DFT results

Task: estimate the r2SCAN+rVV10 result for the (11-20) surface of S (space group R-3).
Answer: specific surface energy 0.2 J m⁻²